Calculated properties

- TiPt2Au [P4/mmm]: r²SCAN field gradient Vzz (Pt) -14.8 ×10²¹ V/m², field gradient's asymmetry (Pt) 0.00
- Ir9FeTi2 [P4/mmm, no. 123]: r2SCAN+SOC orbital moments (spins along c, Ti) 0.005 μB, orbital moments (spins along c, Fe) 0.086 μB, orbital moments (spins along a, Fe) 0.082 μB
- potassium hexahydroxoplumbate(IV) [R-3, no. 148], calculated at 300 K: r²SCAN heat capacity weighted anharmonic linewidth percent of frequency 3.7
- AlGaPdBa [R3m, no. 160]: r²SCAN daylight through a 10 nm film 47 %
- Ir2BaAs2 [C2/c, no. 15]: r²SCAN field gradient Vzz (Ir) 14.0 ×10²¹ V/m², field gradient's asymmetry (Ir) 0.94
- Ti3Bi6TeO18 [P1, no. 1], point defect Al(Ti), 1a site (0.19, 0.05, 0.42), most favorable growth conditions for the defect: r2SCAN with HSE06 band edges (remark: further charges may be stable) formation energy with Fermi level in mid gap 0.63 eV
- Fe2RuPt9 [P4/mmm]: r2SCAN+SOC magnetic anisotropy constant 2.68 MJ/m³, magnetic anisotropy energy 0.99 meV per magnetic atom
- IrNiTe6 [R-3, no. 148]: r²SCAN field gradient Vzz (Ir) -2.21 ×10²¹ V/m², field gradient's asymmetry (Ir) 0.00
- ordered W0.5Mo0.5Se2 [P-6m2, no. 187]: HSE06+SOC undoped Seebeck coefficient (600 K) -101 μV/K
- Cr8Co3NiS16 [Pmm2, no. 25]: r²SCAN net moment 0.46 μB/atom
- V4SnO12 [C2, no. 5], calculated at 300 K: r²SCAN frequency below which heat is carried in 100 nm grains (50%) 67 cm-1
- SnGe2Te3 [Immm], 119Sn Mössbauer spectrum: r2SCAN+rVV10 field gradient's asymmetry (Sn) 0.07
- bismuth(III) carbonate [I213, no. 199], point defect V(C)^×, carbon chemical potential at its upper limit: r²SCAN defect formation energy 5.69 eV
- AuSn/AlGaSb2 (001): r2SCAN with HSE06 band edges (remark: this method failed its lab check) electron barrier 0.62 eV, hole barrier 0.23 eV
- CsNa2AuO2 [Pnnm], 197Au Mössbauer spectrum: r²SCAN quadrupole splitting (Au) -6.06 mm/s, field gradient Vzz (Au) -57.1 ×10²¹ V/m², field gradient's asymmetry (Au) 0.04
- Al2CuAgO4 [P-6m2, no. 187]: r2SCAN+SOC (remark: The undoped crystal's own electrons and holes change the coefficient by 10 μV/K or more up to 10¹⁸ per cm³ at 900 K, and the second set's often at heavier doping and lower temperature too. Those values hang on the gap, and on giving electrons and holes the same relaxation time. r2SCAN usually makes a gap too narrow. HSE06 gives these bands a gap of 2.34 eV) undoped conductivity over relaxation time (600 K) 8.1e-05 ×10¹⁸ per Ω m s
- MnNbB2 [Pnma, no. 62]: r2SCAN+SOC orbital moments (spins along a, Mn) 0.012 μB, orbital moments (spins along c, Nb) -0.012 μB, orbital moments (spins along c, Mn) 0.017 μB
- Bi4Si3O12 (100) (I-43d) on a BeO (11-20) (P63mc) substrate: r2SCAN+rVV10 with HSE06 band edges (remark: this method missed its lab check) conduction offset (film less substrate) -4.53 eV
- VCrGa2O6 [R3, no. 146]: r2SCAN+U rms displacement along one axis at 298 K (Ga) 0.063 Å, rms displacement along one axis at 298 K (Cr) 0.055 Å, rms displacement along one axis at 298 K (V) 0.058 Å, rms displacement along one axis at 298 K (O) 0.068 Å
- Ca5P3 [I4/mcm, no. 140]: r2SCAN+rVV10 hole mass (in the ab plane) 1.4 m_e, hole mass (along c) 0.64 m_e
- Os2SmB2 [Fddd, no. 70]: r²SCAN field gradient Vzz (Os) 32.6 ×10²¹ V/m², field gradient's asymmetry (Os) 0.60, quadrupole coupling size (Os) 678 MHz, highest NQR line (Os) 359 MHz
- Pu3URb4S8 [R-3m, no. 166]: r2SCAN+rVV10 cohesive energy 4.73 eV/atom, density 5.73 g/cm³
- OsCrLi4O6 [C2, no. 5]: r2SCAN+U field gradient Vzz (Os) -2.19 ×10²¹ V/m², field gradient's asymmetry (Os) 0.70
- amorphous O-Hf-Si-N (18.2 at.% Hf, 18.2 at.% Si and 18.2 at.% N, balance O), point defect Ru(Hf), avg. over sites: HSE06 (remark: this method failed its lab check in oxides; a learned potential made the glass) transition level above valence band (+1/0) 0.80 eV, transition level below conduction band (+1/0) 3.59 eV, transition level above valence band (0/-1) 1.85 eV, transition level below conduction band (0/-1) 2.53 eV, transition level above valence band (-1/-2) 2.99 eV, transition level below conduction band (-1/-2) 1.39 eV